First-principles data

Within r²SCAN, HfMgTi2P2 in I4mm is found to have an elastic stiffness constant C44 of 75.41 GPa, a polycrystalline Poisson's ratio ν (Hill average) of 0.300, a longitudinal sound speed in the polycrystalline material of 5.826 km s⁻¹, a vt (polycrystal) of 3.116 km s⁻¹ and a θD from elastic constants of 408.9 K.
MnYCu2Se4 in I-42m, #121 was studied in r²SCAN, where its heat of formation equals -0.9 eV per atom.
AsSbSeTe2 in R3m, #160 was studied in optB88-vdW (remark: doubtful: it includes the strain energy of another functional's geometry), where its heat of formation equals -0.1 eV per atom.
Al4GaPAs4 in R3m, #160 (at the lattice parameters of InAl4PAs4) was studied in GGA-PBEsol, where its calculated Eg^dir equals 1.088 eV.